Computed values

Formula  System  Functional  Integrated spin density summed over all Hf sites [electrons]  Integrated spin density summed over all O sites [electrons]  Integrated spin density summed over all Tc sites [electrons]
monoclinic HfO2  Tc-for-Hf substitution, defect charge +2, electron spin 1/2, point symmetry ~C1  DD-PBE0 on HSE06 geometries  0.02  0.18  0.81